Computed values

SrGa2 in P6/mmm, No. 191, +4.5% strain applied along the [1-100] axis by DFT (PBEsol) -> lowest zone-centre optic mode frequency (negative when imaginary) 70.47 cm-1